DFT results

Task: estimate the HSE06 hybrid DFT result for Zr3IrN in Cmcm.
Answer: density of states N(E) averaged over approximately E_F ± 0.4 eV 0.398 states/eV per atom

Task: estimate the DFT-LDA result for the (100) facet of HgZnTe2 in Pmn2_1 (4.4 Å film) (remark: doubtful: it includes the strain energy of another functional's geometry).
Answer: specific surface energy 0.27 J/m²

Q: What does GGA-PBEsol give for a substitutional S impurity at the Br site (S(Br)) in RbZn2BO3Br2 in R32 (1 in 8)?
A: The substitution energy E_sub is 2.82 eV.

Task: estimate the AM05 result for MgZnSSe in P6_3mc.
Answer: computed smallest direct gap 2.149 eV